First-principles data

Within HSE06 on r2SCAN geometries, an O atom (bonded to 3 In at 2.05 to 2.21 Å) in non-crystalline In–Ga–Zn oxide with [In]:[Ga]:[Zn] = 10:1:1 (no defects, quench #1) (remark: such values missed their lab check; a learned potential made the glass) is found to have an electric quadrupole coupling constant C_Q of the O-17 nucleus of 5.98 MHz. single Ti adatom on a free-standing h-BN monolayer containing a single N vacancy was studied in r2SCAN+rVV10 (remark: this method missed its lab check), where its transition-state energy for penetration relative to the free atom equals -0.98 eV, its energy relative to bulk Ti at the transition state for passing through equals 3.90 eV and its energy at the through-sheet saddle point with respect to an adatom on the defect-free sheet equals -0.14 eV. the gas-phase dissociative electron attachment e⁻ + Al(SiCl3)Cl2 → AlCl2⁻ + SiCl3 was studied in PBE0-D3(BJ)//ωB97X-D3(BJ) (remark: not checked against measurements), where its minimum energy thermochemically required for the reaction at 0 K equals 0.66 eV. the aqueous cleavage of the Ga-O bond of [Ga(OH)3-OSi(OH)3]⁻ (a cluster model of a silicate of Ga) by F⁻ (pathway with the entering group first bound to the metal, at 1 M etchant with 3 more explicit waters) was studied in LC-ωPBE-D3(BJ)/SMD//B3LYP-D4 (remark: this method missed its lab check; continuum solvation is poor at so high a charge; includes the metal's uptake of water; the metal may hold too few waters; forms with a further bridge, which can be much lower, were left out), where its reactant-complex free energy at 25 °C, referenced to the free reactants equals 25.3 kJ/mol, its ΔG‡(TS1) vs. separated reactants (Ga–F formation, 25 °C) equals 45.2 kJ/mol, its Gibbs free energy of the intermediate (bond intact, new non-water ligand on the metal) relative to the separated reactants at 25 °C equals 45.1 kJ/mol, its ΔG_TS2 relative to the free reactants (Ga-O breaking, T = 25 °C) equals 67.6 kJ/mol and its ΔGPC relative to isolated reactants (T = 25 °C) equals 56.3 kJ/mol. the reaction Zn(C2H5)2* → Zn(C2H5)* + C2H5* on Mo(110) was studied in harmonic transition-state theory on optB88-vdW//rev-vdW-DF2 (remark: the same calculation in rev-vdW-DF2 missed its lab check on barriers; the saddle has no imaginary mode on a rigid slab; it probably has a faster way to split), where its log10 of the forward rate constant in s⁻¹ at 200 °C equals 12.6, its log10 of the forward rate constant in s⁻¹ at 300 °C equals 12.6, its log10 of the forward rate constant in s⁻¹ at 400 °C equals 12.6, its log10 of the site-normalized backward rate constant in s⁻¹ at unit coverages, 300 °C equals 6.2 and its log10 of the reaction probability per gas-surface collision at 300 °C equals 0.0. the Si–Si bond-breaking reaction of NH₄⁺/F⁻ with Si(SiH₃)F₂-SiH₃, a cluster model for silicon, in water (with 3 extra waters treated explicitly, 1 mol L⁻¹ preassembled etchant, via an associative path other than the lowest path identified) was studied in DLPNO-CCSD(T)/CBS//B3LYP-D4 plus ωB97M-V/SMD solvation (remark: this method missed its lab check; rough, as a constrained structure stands in for a saddle), where its free energy of activation ΔG_act (25 °C, max. rise from reactants or any prior minimum) equals 61.7 kJ/mol. Within HSE06, the point defect Pd_Si in β-Si₃N₄ (spin state with total moment 2 μB for defect charge 0 and 3 μB for defect charge -1) (remark: the spin is unsure; a lower electronic state was found; such values missed their lab check) is found to have a lattice relaxation energy in charge state 0, starting from the relaxed structure of charge state -1 of 0.64 eV, a HR factor, q = 0, starting at the q = -1 geometry of 15, a ħΩ (charge 0, 0/-1 configuration coordinate) of 31 meV, a lattice relaxation energy in charge state -1, starting from the relaxed structure of charge state 0 of 0.80 eV, a HR factor, q = -1, starting at the q = 0 geometry of 19 and a ħΩ (charge -1, 0/-1 configuration coordinate) of 34 meV. Within LAK + Boltzmann transport with a constant relaxation time, InPtLu (space group P-62m) (geometry optimized at the r²SCAN level) (remark: the same calculation in r2SCAN missed its lab check on Hall coefficients for a constant mean free path; so anisotropic that a polycrystal's value can lie far from the mean) is found to have a weak-field ordinary Hall coefficient at 295 K with the magnetic field along the a axis of 2.62 ×10⁻¹⁰ m³/C, a normal Hall coefficient at 295 K in a weak magnetic field parallel to c (negative for n-type conduction) of 14.8 ×10⁻¹⁰ m³/C and a directionally averaged low-field Hall coefficient R0 at T = 295 K of 6.69 ×10⁻¹⁰ m³/C.